Computed values

r2SCAN gives cubic Laves phase ZrCo₂ a frequency of the highest phonon mode of 322 cm^-1, a phonon band center of 182 cm^-1, an equivalent Debye temperature for the first phonon frequency moment of 350 K, a widest phononic band gap of 0 cm^-1, a vibrational energy at 0 K of 33.9 meV/atom and a constant-volume specific heat capacity at 298 K of 0.333 J/g·K. Experimentally, ZrCo2 (Fd-3m) has a Debye temperature of 420 K (from elastic constants).
r²SCAN+rVV10 gives tetragonal CsMnP (#129) an rms displacement of Cs along c at 298 K of 0.116 Å, a root-mean-square displacement of cesium perpendicular to the c axis at 298 K of 0.127 Å, an rms displacement of Mn along c at 298 K of 0.108 Å, a root-mean-square displacement of manganese perpendicular to the c axis at 298 K of 0.090 Å, an rms displacement of P along c at 298 K of 0.111 Å and a root-mean-square displacement of phosphorus perpendicular to the c axis at 298 K of 0.091 Å.
r2SCAN predicts that h-HfRuP has a frequency of the highest phonon mode of 378 cm^-1, a phonon band center of 202 cm^-1, an equivalent Debye temperature for the first phonon frequency moment of 388 K, a widest phononic band gap of 19 cm^-1, a vibrational energy at 0 K of 37.6 meV/atom and a constant-volume specific heat capacity at 298 K of 0.219 J/g·K.
r2SCAN predicts that orthorhombic Ca₂Ta₂O₇ (#63) (remark: has imaginary modes) has an optical dielectric constant of 4.16, a refraction index of 2.04, an optical anisotropy Δn of 0.065, an electronic zero-frequency reflectivity R(0) of 0.117, an optical polarizability of 18.0 Å³ per formula unit and a highest longitudinal-optic (LO) polar mode frequency of 913 cm^-1.
r2SCAN predicts that cubic Ca₆SnO₈ (#225) has an electron polaron coupling constant α of 1.89, an electron polaron binding energy of 135 meV, an electron effective mass including polaronic renormalisation of 0.60 m₀, a hole Fröhlich coupling constant of 4.16, a binding energy E_pol of a hole polaron of 308 meV and a hole polaron effective mass of 7.0 m₀.
r²SCAN+U predicts that tetragonal Ba₂CaCr₂O₆ (#139) (calculated at 600 K) has a median heat-carrier speed in the most thermally conductive direction of 2.1 km/s and a median lifetime of heat-carrying phonons along the direction of highest thermal conductivity of 3.7 ps.
HSE06 + spin-orbit coupling gives electron carriers in monoclinic CaYCuTe₃ (#11) a largest ratio of power factor to scattering time at 300 K of 5.9 ×10¹⁰ W/(m K² s), a largest ratio of power factor to scattering time at 600 K of 11 ×10¹⁰ W/(m K² s) and a largest ratio of power factor to scattering time at 900 K of 17 ×10¹⁰ W/(m K² s).
r²SCAN+rVV10 predicts that hexagonal K₆CoS₄ (#186) has a frequency of the highest phonon mode of 288 cm^-1, a zone-center wavenumber ν_LO of the highest longitudinal mode of 288 cm^-1, a phonon band center of 148 cm^-1, an equivalent Debye temperature for the first phonon frequency moment of 284 K, a widest phononic band gap of 23 cm^-1 and a vibrational energy at 0 K of 27.6 meV/atom.
r²SCAN+U gives tetragonal ZnNi₂O₄ (#88) (calculated at 600 K) an a-axis phonon thermal conductivity κ_ph of 9.2 W/(m·K), a lattice thermal conductivity κ_l in the b direction of 9.2 W/(m·K) and a lattice part of the thermal conductivity along c of 10 W/(m·K).
r²SCAN + spin-orbit coupling gives hole carriers in cubic Sr₃CaO₄ (#221) a S (300 K, doping 1e+18 cm⁻³) of 693 uV/K, a S (300 K, doping 1e+19 cm⁻³) of 496 uV/K, a S (300 K, doping 1e+20 cm⁻³) of 307 uV/K and a S (300 K, doping 1e+21 cm⁻³) of 156 uV/K.
r2SCAN predicts that tetragonal ZrGeO₄ (#141) (calculated at 600 K) has an a-axis phonon thermal conductivity κ_ph of 6.5 W/(m·K), a lattice thermal conductivity κ_l in the b direction of 6.5 W/(m·K) and a lattice part of the thermal conductivity along c of 7.6 W/(m·K).
HSE06 + spin-orbit coupling gives hole carriers in trigonal K₃LuV₂O₈ (#164) a S (900 K, doping 1e+18 cm⁻³) of 846 uV/K, a S (900 K, doping 1e+19 cm⁻³) of 648 uV/K, a S (900 K, doping 1e+20 cm⁻³) of 450 uV/K and a S (900 K, doping 1e+21 cm⁻³) of 251 uV/K.
r2SCAN predicts that tetragonal Mg₂CdZnO₄ (#121) has a NLO coefficient d_powder of 4.63 pm/V, a d_max for E(2ω) ∥ E(ω) of 6.33 pm/V and a Miller coefficient of 0.239 pm/V.
r²SCAN + spin-orbit coupling predicts that holes in GeSi3O8 (P3221) (remark: The holes are so heavy that they may hop rather than move in bands, which the calculation assumes) has a S (300 K, doping 1e+18 cm⁻³) of 789 uV/K, a S (300 K, doping 1e+19 cm⁻³) of 591 uV/K, a S (300 K, doping 1e+20 cm⁻³) of 394 uV/K and a S (300 K, doping 1e+21 cm⁻³) of 205 uV/K.
r²SCAN + spin-orbit coupling gives hole carriers in černýite (Cu₂CdSnS₄) (remark: The undoped crystal's own electrons and holes change the coefficient by 10 μV/K or more up to 10¹⁸ per cm³ at 300 K, up to 10¹⁹ at 600 K and up to 10²⁰ at 900 K, and the second set's often at heavier doping and lower temperature too. Those values, of which some even have their sign reversed, hang on the gap, and on giving electrons and holes the same relaxation time. r2SCAN usually makes a gap too narrow. HSE06 gives these bands a gap of 1.07 eV) a S (600 K, doping 1e+18 cm⁻³) of -107 uV/K, a S (600 K, doping 1e+19 cm⁻³) of 362 uV/K, a S (600 K, doping 1e+20 cm⁻³) of 305 uV/K and a S (600 K, doping 1e+21 cm⁻³) of 134 uV/K.
r2SCAN predicts that LaNi2P2 (I4/mmm) (remark: without LO-TO splitting) has a highest-frequency Γ mode without LO–TO splitting of 326 cm^-1.